{"compound": "indium(II) sulfide", "space_group": "P63/mmc, no. 194", "system": "2D sheet, 4L", "method": "r2SCAN+D3(BJ)", "average nearest-neighbor distance ⟨dNN⟩ [Å]": 2.520, "z_max − z_min of the atomic positions [Å]": 29.51, "average spacing between adjacent layers [Å]": 8.127}
{"compound": "Al2NiCo", "space_group": "P4/mmm, no. 123", "system": "(1 1 0) facet, d_slab = 11.9 Å", "method": "LDA", "average nearest-neighbor distance ⟨dNN⟩ [Å]": 2.394, "z_max − z_min of the slab's atomic positions [Å]": 10.12, "min. internuclear distance [Å]": 2.335}
{"compound": "MgSn2O3", "space_group": "Cmme", "system": "sheet, 2 layers", "method": "PBE+D3(BJ)", "average nearest-neighbor distance ⟨dNN⟩ [Å]": 2.112, "z_max − z_min of the atomic positions [Å]": 7.021, "average spacing between adjacent layers [Å]": 4.770}
{"compound": "NiPt5Ge3Si", "space_group": "Amm2, no. 38", "system": "(0 1 0) facet, d_slab = 5.2 Å", "method": "PBEsol", "average nearest-neighbor distance ⟨dNN⟩ [Å]": 2.409, "z_max − z_min of the slab's atomic positions [Å]": 3.437, "min. internuclear distance [Å]": 2.272}
{"compound": "NiCu", "space_group": "P-6m2", "system": "(11-20) surface, 7.4 Å film", "method": "PBEsol", "average nearest-neighbor distance ⟨dNN⟩ [Å]": 2.382, "z_max − z_min of the slab's atomic positions [Å]": 6.124, "min. internuclear distance [Å]": 2.323}
{"compound": "GeSc2Se2Te2", "space_group": "Imm2", "system": "(010) surface, 11.4 Å film", "method": "PBEsol", "average nearest-neighbor distance ⟨dNN⟩ [Å]": 2.666, "z_max − z_min of the slab's atomic positions [Å]": 9.023, "min. internuclear distance [Å]": 2.583}
{"compound": "AlGa2AsSb2", "space_group": "P3m1, no. 156", "system": "(11-20) facet, d_slab = 8.6 Å", "method": "PBE", "average nearest-neighbor distance ⟨dNN⟩ [Å]": 2.577, "z_max − z_min of the slab's atomic positions [Å]": 7.262, "min. internuclear distance [Å]": 2.451}
{"compound": "WMo2CrN4", "space_group": "P-3m1", "system": "(11-20) surface, 5.6 Å film", "method": "LDA", "remark": "doubtful", "average nearest-neighbor distance ⟨dNN⟩ [Å]": 1.997, "z_max − z_min of the slab's atomic positions [Å]": 4.068, "min. internuclear distance [Å]": 1.874}
{"compound": "Al3GaPAs3", "space_group": "R3m, no. 160", "system": "(11-20) facet, d_slab = 6.0 Å", "method": "PBE", "average nearest-neighbor distance ⟨dNN⟩ [Å]": 2.425, "z_max − z_min of the slab's atomic positions [Å]": 4.565, "min. internuclear distance [Å]": 2.332}
{"compound": "zirconium titanate", "space_group": "Pmn21, no. 31", "system": "(1 0 0) facet, d_slab = 3.9 Å", "method": "PBEsol", "average nearest-neighbor distance ⟨dNN⟩ [Å]": 1.837, "z_max − z_min of the slab's atomic positions [Å]": 2.441, "min. internuclear distance [Å]": 1.810}
{"compound": "TlKBr2", "space_group": "P-3m1, no. 164", "system": "(11-20) facet, d_slab = 9.0 Å", "method": "PBEsol", "average nearest-neighbor distance ⟨dNN⟩ [Å]": 3.134, "z_max − z_min of the slab's atomic positions [Å]": 6.634, "min. internuclear distance [Å]": 3.088}
{"compound": "Fe2MoHfSb2", "space_group": "R3m, no. 160", "system": "(11-20) facet, d_slab = 8.4 Å", "method": "PBEsol", "remark": "doubtful", "average nearest-neighbor distance ⟨dNN⟩ [Å]": 2.428, "z_max − z_min of the slab's atomic positions [Å]": 6.703, "min. internuclear distance [Å]": 2.274}